compound	space group	theory	result
tetragonal CdHg2ZnTe4	P-4m2	GAM	elastic constant C44 17.64 GPa; Poisson's ratio (Hill average) 0.301; longitudinal speed of sound in a polycrystal 2.747 km/s; transverse speed of sound in a polycrystal 1.465 km/s; elastic Debye temperature 146.0 K
hexagonal AgCu2Pt	P-6m2	EAM (force field)	elastic constant C44 23.95 GPa; Poisson's ratio (Hill average) 0.353; longitudinal speed of sound in a polycrystal 3.461 km/s; transverse speed of sound in a polycrystal 1.649 km/s; elastic Debye temperature 229.7 K
hexagonal Y2AuZnSi2	P-6m2	SevenNet-0 (machine-learned potential)	elastic constant C44 25.42 GPa; Poisson's ratio (Hill average) 0.375; longitudinal speed of sound in a polycrystal 4.279 km/s; transverse speed of sound in a polycrystal 1.915 km/s; elastic Debye temperature 235.3 K
tetragonal LaHfGe	P4/nmm	PET-OMat-S (machine-learned potential)	elastic constant C44 13.68 GPa; Poisson's ratio (Hill average) 0.342; longitudinal speed of sound in a polycrystal 3.135 km/s; transverse speed of sound in a polycrystal 1.535 km/s; elastic Debye temperature 174.5 K
HfPdZn2	F-43m	DFT-HSE06	elastic constant C44 63.21 GPa; Poisson's ratio (Hill average) 0.389
tetragonal Hg3SSe2	I-4m2	PET-OMat-S (machine-learned potential)	elastic constant C44 22.67 GPa; Poisson's ratio (Hill average) 0.342; longitudinal speed of sound in a polycrystal 2.915 km/s; transverse speed of sound in a polycrystal 1.428 km/s; elastic Debye temperature 154.5 K
Sr3Mg2Cu2As4	P-3m1	PET-OMat-S (machine-learned potential)	elastic constant C44 35.19 GPa; Poisson's ratio (Hill average) 0.208; longitudinal speed of sound in a polycrystal 4.673 km/s; transverse speed of sound in a polycrystal 2.837 km/s; elastic Debye temperature 323.9 K
Zr3C2	P-3m1	PET-MAD-S 1.6 (machine-learned potential)	elastic constant C44 46.78 GPa; Poisson's ratio (Hill average) 0.241; longitudinal speed of sound in a polycrystal 5.931 km/s; transverse speed of sound in a polycrystal 3.463 km/s; elastic Debye temperature 453.8 K